{"formula": "YCu2GaAl", "sg": "P4/nmm", "xc": "DFT (r2SCAN)", "closest Cu–Ga contact distance [angstrom]": 2.38, "closest Cu–Al contact distance [angstrom]": 2.46, "closest Y–Ga contact distance [angstrom]": 3.11}
{"formula": "BiPtO3", "sg": "P21/m", "xc": "DFT (r2SCAN)", "closest Pt–O contact distance [angstrom]": 1.99, "closest Bi–O contact distance [angstrom]": 2.15}